When tetragonal Pt5Pd4Mo [P4/mmm, tetragonal] is calculated with r²SCAN, the permittivity at 633 nm (ε1) is -21 and the permittivity at 633 nm (ε2) is 23.
When orthorhombic VLa3CaO8 [Cmcm, orthorhombic] is calculated with r²SCAN shifted to the HSE06 gap, the refractive index at 589 nm (along a) is 2.04, the refractive index at 589 nm (along b) is 2.00 and the refractive index at 589 nm (along c) is 2.03.
We ran r²SCAN on Ta2GeC [R3m] and found that its interband ε2 (0.5 eV) is 56, its interband ε2 (0.75 eV) is 36, its interband ε2 (1 eV) is 28, its interband ε2 (1.25 eV) is 31, its interband ε2 (1.5 eV) is 27 and its interband ε2 (2 eV) is 20.
When cubic SnAmRa2O6 [Fm-3m, cubic] is calculated with HSE06, the calculated band gap is 2.27 eV.